Simulation summary

[DFT-r2SCAN] tetragonal BaPr2Sc2O7 (P4_2/mnm): mean phonon frequency ⟨ω⟩ for Ba atoms = 100 cm-1, mean phonon frequency ⟨ω⟩ for Pr atoms = 142 cm-1, mean phonon frequency ⟨ω⟩ for Sc atoms = 305 cm-1, mean phonon frequency ⟨ω⟩ for O atoms = 371 cm-1
[r²SCAN+rVV10] BaInAlTe4 (P4/nbm): mean phonon frequency ⟨ω⟩ for Ba atoms = 75 cm-1, mean phonon frequency ⟨ω⟩ for In atoms = 117 cm-1, mean phonon frequency ⟨ω⟩ for Al atoms = 273 cm-1, mean phonon frequency ⟨ω⟩ for Te atoms = 96 cm-1
[r²SCAN+rVV10] tetragonal RbLaSe4 (P4/nbm): mean phonon frequency ⟨ω⟩ for Rb atoms = 74 cm-1, mean phonon frequency ⟨ω⟩ for La atoms = 114 cm-1, mean phonon frequency ⟨ω⟩ for Se atoms = 129 cm-1
[r²SCAN+rVV10] cubic Y4Sb3 (I-43d): mean phonon frequency ⟨ω⟩ for Y atoms = 124 cm-1, mean phonon frequency ⟨ω⟩ for Sb atoms = 115 cm-1
[DFT-r2SCAN] cubic HfTi7N8 (Fm-3m): mean phonon frequency ⟨ω⟩ for Hf atoms = 160 cm-1, mean phonon frequency ⟨ω⟩ for Ti atoms = 243 cm-1, mean phonon frequency ⟨ω⟩ for N atoms = 527 cm-1
[DFT-r2SCAN] half-Heusler HoPdBi: mean phonon frequency ⟨ω⟩ for Ho atoms = 104 cm-1, mean phonon frequency ⟨ω⟩ for Pd atoms = 118 cm-1, mean phonon frequency ⟨ω⟩ for Bi atoms = 96 cm-1
[DFT-r2SCAN] orthorhombic Sr2CeO4 (Pbam): mean phonon frequency ⟨ω⟩ for Sr atoms = 147 cm-1, mean phonon frequency ⟨ω⟩ for Ce atoms = 166 cm-1, mean phonon frequency ⟨ω⟩ for O atoms = 335 cm-1
[DFT-r2SCAN] monoclinic RbLuBeF6 (P2_1/m): mean phonon frequency ⟨ω⟩ for Rb atoms = 89 cm-1, mean phonon frequency ⟨ω⟩ for Lu atoms = 142 cm-1, mean phonon frequency ⟨ω⟩ for Be atoms = 720 cm-1, mean phonon frequency ⟨ω⟩ for F atoms = 301 cm-1
[r²SCAN+rVV10] triclinic CuC2O2N2H10Cl2 (P-1): mean phonon frequency ⟨ω⟩ for N atoms = 663 cm-1, mean phonon frequency ⟨ω⟩ for H atoms = 1720 cm-1, mean phonon frequency ⟨ω⟩ for Cu atoms = 168 cm-1, mean phonon frequency ⟨ω⟩ for C atoms = 731 cm-1, mean phonon frequency ⟨ω⟩ for O atoms = 513 cm-1, mean phonon frequency ⟨ω⟩ for Cl atoms = 156 cm-1
[DFT-r2SCAN] MgAlON (Pca21): mean phonon frequency ⟨ω⟩ for Mg atoms = 351 cm-1, mean phonon frequency ⟨ω⟩ for Al atoms = 442 cm-1, mean phonon frequency ⟨ω⟩ for O atoms = 463 cm-1, mean phonon frequency ⟨ω⟩ for N atoms = 610 cm-1
[DFT-r2SCAN] hexagonal Sr2Sn3O8 (P6_3mc): mean phonon frequency ⟨ω⟩ for Sr atoms = 148 cm-1, mean phonon frequency ⟨ω⟩ for Sn atoms = 202 cm-1, mean phonon frequency ⟨ω⟩ for O atoms = 425 cm-1
[r²SCAN+rVV10] rhombohedral NH4(HF)3F (R3c): mean phonon frequency ⟨ω⟩ for N atoms = 641 cm-1, mean phonon frequency ⟨ω⟩ for H atoms = 1679 cm-1, mean phonon frequency ⟨ω⟩ for F atoms = 227 cm-1